DFT results

Q: What does hybrid DFT (HSE06) give for (V_O + H) near the interface of amorphous SiO2 with overlying monoclinic HfO2(001) (m-HfO2 side of interface 1, defect-interface separation 0.7 Å) (remark: one site in one model; its rebonding leaves an atom further out short of a bond)?
A: The total spin magnetization in charge state 0 is 1 Bohr magnetons, the shortest interatomic distance from the H atom to a bonded neighbour, Hf, charge state 0 is 1.892 Å, the net atomic charge on the H atom from IAO population analysis, charge state 0 is -0.31 e and the highest Hirshfeld atomic spin density, on Si, q = 0 is 0.68 Bohr magnetons.